DFT results

Formula, Symmetry, Case, Method, Remark, E_vac − E_VBM [eV], experimental value
diamond (carbon), -, "(1 1 0) face, 10.1 Å film, hydrogen-capped", HSE06@PBE, -, 3.65, -
S1 Se1 W1, "Cm, monoclinic", "freestanding sheet, 3 layers", DFT-LDA, doubtful, 5.25, -
(0 0 1) α-cristobalite silica surface, "P41212, tetragonal", 10.6 Å film, DFT (PBEsol), -, 8.08, SiO2 (amorphous): ionisation energy = 9.4 eV
HfSn3Se8, P2/m, "sheet, 1 layer", r2SCAN meta-GGA, -, 6.11, -
Sn2S3Se, Cm, "sheet, 2 layers", optB86b-vdW, doubtful, 6.29, -
MgLa2TiO6, P21/c, "(010) surface, 8.5 Å film", DFT-LDA, -, 6.07, -
Pt2 S3 Se5 Sn2, "Pm, monoclinic", "freestanding sheet, 2 layers", rVV10, doubtful, 5.78, -
AlInO3, R3c, "(11-20) surface, 7.8 Å film", DFT (PBE), -, 6.53, -
(0 1 0) orthorhombic silver indium sulfide surface, -, 4.1 Å film, r2SCAN meta-GGA, -, 6.17, -
gamma-CuBr, F-43m, "(110) surface, 12.1 Å film", revPBE, -, 4.60, -
(11-20) Cd1 Hg1 S5 Zn3 surface, "R3m, rhombohedral", 7.8 Å film, DFT (PBEsol), -, 5.98, -
Hf1 Pt2 S6, "C2/m, monoclinic", "freestanding sheet, 2 layers", r2SCAN+rVV10, -, 6.12, -
WSe2, -, sheet, DFT (PBEsol), -, 5.13, -
SnSi3, Pmn21, "(100) surface, 6.0 Å film, hydrogen-capped", HSE06@PBE, -, 5.13, -
(1 1 0) silicon surface, "Ia-3, cubic", "11.8 Å film, hydrogen-capped", DFT-LDA, -, 4.49, -
(10-10) potassium aluminum molybdate surface, "P-3m1, trigonal", 4.9 Å film, DFT (PBE), -, 6.32, -